Computed values

* Se-doped cubic BN (F-43m) with 1.56% of the N sites substituted (1.3×10²¹ cm⁻³), non-SOC calculation, ordered array of neutral impurities, host at its undoped r2SCAN lattice constants: LAK on r2SCAN geometries (remark: the same calculation in HSE06 missed its lab check) calculated change in the band gap (undoped host with as many electrons in jellium) -0.022 eV, optical effective mass (undoped host with as many electrons in jellium) 0.425 m_e, unscreened plasma energy (undoped host with as many electrons in jellium) 2.08 eV
* heavily doped ZnTe (F-43m) with 3.12% substitution of Te by N ([N] = 5.6×10²⁰ cm⁻³), periodic impurity array (q = 0), undoped r2SCAN+rVV10 latt. params., w/o SOC: TASK on r2SCAN geometries (remark: the same calculation in HSE06 missed its lab check) calculated change in the band gap (undoped host with as many holes in jellium) 0.012 eV, rise of the absorption edge (undoped host with as many holes in jellium) 0.293 eV, optical effective mass (undoped host with as many holes in jellium) 0.520 m_e, unscreened plasma energy (undoped host with as many holes in jellium) 1.21 eV